Q: What does r2SCAN give for Pt2Zr4N (Fd-3m)?
A: The energy of formation is -1.32 eV per atom.

Q: What does r2SCAN give for BaSBr (Immm)?
A: The energy of formation is -2.09 eV per atom.

Task: estimate the r2SCAN+rVV10 result for NaGaP (C2/m).
Answer: energy of formation -0.49 eV per atom

Task: estimate the r2SCAN result for IrLiO4 (P2_1/c).
Answer: energy of formation -0.95 eV per atom

Task: estimate the r2SCAN result for CaRh6Ge4 (P-6m2).
Answer: energy of formation -0.70 eV per atom

Q: What does r2SCAN give for KSbP2S6 (P21)?
A: The energy of formation is -0.58 eV per atom.

Task: estimate the r2SCAN+U result for CrTb2SbO7 (Imma).
Answer: energy of formation -2.98 eV per atom

Q: What does r2SCAN+rVV10 give for NaSc(SO4)2 (C2/m)?
A: The energy of formation is -2.21 eV per atom.

Task: estimate the r2SCAN result for Na4GaTiGe2O8(PO4) (Cc).
Answer: energy of formation -2.26 eV per atom

Q: What does r2SCAN+U give for V3CrO6 (P1)?
A: The energy of formation is -2.48 eV per atom.

Task: estimate the r2SCAN+rVV10 result for Tl3Y10Sb3 (P-62m).
Answer: energy of formation -0.83 eV per atom

Task: estimate the r2SCAN result for Lu15YV16O64 (I-4m2).
Answer: energy of formation -3.25 eV per atom

Task: estimate the r2SCAN result for RuTh3Te2 (C2/m).
Answer: energy of formation -1.11 eV per atom

Task: estimate the PBEsol result for Sn3Te2Se (P-3m1).
Answer: energy of formation -0.33 eV per atom

Q: What does r2SCAN+D4 give for bismuth diselenide (C2/m)?
A: The energy of formation is -0.35 eV per atom.

Task: estimate the PBEsol result for NiTbGe2 (Cmcm).
Answer: energy of formation -0.79 eV per atom